DFT results

Formula  Symmetry  Theory  Remark  ΔE_mix vs. C2/m Mg2ZrO4 and C2/m Mg2ZrS4 [meV/atom]
monoclinic Mg2ZrS2O2  Cm  r2SCAN+D3(BJ)-ATM  doubtful: it includes the strain energy of another functional's geometry  85.22